Calculated properties

Formula & Case & Method & Remark & log10 of the high-pressure-limit rate constant (cm³ molecule⁻¹ s⁻¹) at 100 °C & log10 of the high-pressure-limit rate constant (cm³ molecule⁻¹ s⁻¹) at 200 °C & log10 of the high-pressure-limit rate constant (cm³ molecule⁻¹ s⁻¹) at 300 °C & log10 of the high-pressure-limit rate constant (cm³ molecule⁻¹ s⁻¹) at 400 °C \\
\hline
gas-phase ligand exchange Ru(C2H5)Cp(CO)2 + AlI3 → RuCpI(CO)2 + Al(C2H5)I2 & - & transition-state theory with Eckart tunneling on ωB97M-V//ωB97X-D3(BJ) & not checked against measurements & -18.3 & -17.9 & -17.6 & -17.4 \\
gas-phase reaction MoO2Br2 + SiH3NHSiH3 → MoO(N(SiH3)2)(OH)Br2 & second reactant: a molecular model of an imide bridge; surface modeled: silicon nitride & transition-state theory with Eckart tunneling on PBE0-D3(BJ)//ωB97X-D3(BJ) & not checked against measurements & -27.9 & -25.4 & -23.8 & -22.5 \\